| crystal | symmetry | system | theory | remark | result |
|---|---|---|---|---|---|
| CdI2-type hafnium ditelluride | - | - | LDA+SOC | - | electronic DOS in a window of about ±0.4 eV centered on the Fermi energy 0.318 states/eV per atom |
| Zn3GaO4 | I-42m | Pb substituting for Ga, 1 in 4 | GGA-PBEsol | - | electronic DOS in a window of about ±0.4 eV centered on the Fermi energy 0.091 states/eV per atom |
| monoclinic Hf4S5Se2Te | No. 8 | As replacing S (site 2 of 5), 1/20 substitution | r²SCAN+rVV10 | - | electronic DOS in a window of about ±0.4 eV centered on the Fermi energy 0.086 states/eV per atom |
| HfTa4C5 | I4/m | S substituting for C (next to 2 Hf and 4 Ta), 1 in 15 | GGA-PBEsol | - | electronic DOS in a window of about ±0.4 eV centered on the Fermi energy 0.320 states/eV per atom |
| tetragonal Ca5Ge3 | No. 140 | - | HSE06 hybrid DFT | - | electronic DOS in a window of about ±0.4 eV centered on the Fermi energy 0.393 states/eV per atom |
| cubic HfRhCuAl | No. 216 | Zr replacing Hf, 1/8 substitution | GGA-PBEsol | - | electronic DOS in a window of about ±0.4 eV centered on the Fermi energy 0.576 states/eV per atom |
| Ba2RuRhGe2 | P-4m2 | neutral Rh-on-Ru antisite, 24-atom cell | r2SCAN meta-GGA | - | electronic DOS in a window of about ±0.4 eV centered on the Fermi energy 0.547 states/eV per atom |
| tetragonal HfCoIn5 | No. 123 | - | r²SCAN+rVV10+SOC | - | electronic DOS in a window of about ±0.4 eV centered on the Fermi energy 0.429 states/eV per atom |
| PuCu2Si2 | I4/mmm | Ag substituting for Cu, 1 in 10 | GGA-PBEsol | not the ground state | electronic DOS in a window of about ±0.4 eV centered on the Fermi energy 1.407 states/eV per atom; spin polarization ratio near the Fermi energy 80.54 %; total magnetization of the cell 25.48 Bohr magnetons; max. atomic spin moment ms 4.748 Bohr magnetons |
| tetragonal Nb4Mo3Cr | No. 123 | - | GGA-PBEsol | - | electronic DOS in a window of about ±0.4 eV centered on the Fermi energy 0.779 states/eV per atom |
| cubic CaCu6O8 | No. 225 | - | r2SCAN meta-GGA | - | electronic DOS in a window of about ±0.4 eV centered on the Fermi energy 0.448 states/eV per atom |
| cubic HfMn4Ga | No. 216 | neutral interstitial C atom, 24-atom supercell | GGA-PBEsol | - | electronic DOS in a window of about ±0.4 eV centered on the Fermi energy 1.171 states/eV per atom; spin polarization ratio near the Fermi energy 2.74 %; total magnetization of the cell 2.672 Bohr magnetons; max. atomic spin moment ms 0.695 Bohr magnetons |
| tetragonal MgWPd6 | No. 123 | - | HSEsol | - | electronic DOS in a window of about ±0.4 eV centered on the Fermi energy 0.267 states/eV per atom |
| rock salt hafnium carbide | - | Ni replacing Hf, 1/16 substitution | DFT-LDA | - | electronic DOS in a window of about ±0.4 eV centered on the Fermi energy 0.211 states/eV per atom |
| monoclinic Ba4In2O | No. 11 | S replacing O, 1/4 substitution | GGA-PBEsol | - | electronic DOS in a window of about ±0.4 eV centered on the Fermi energy 0.790 states/eV per atom |
| rhombohedral tantalum disulfide | No. 166 | Zn replacing Ta, dopant: Zn, 12.5% | r²SCAN+SOC | doubtful | electronic DOS in a window of about ±0.4 eV centered on the Fermi energy 0.357 states/eV per atom |